Computed values

Crystal & Case & Method & Remark & Solute segregation energy, referenced to a substitutional site in bulk NiAl (negative values favour segregation) [eV] \\
\hline
Ni-site S at the [1-10] symmetric tilt Σ3 (112) grain boundary in CsCl-type NiAl & solute swapped for a Ni atom 1.7 Å from the plane of the boundary, one per 0.80 nm² of boundary area & r2SCAN meta-GGA & not checked against measurements & 0.03 \\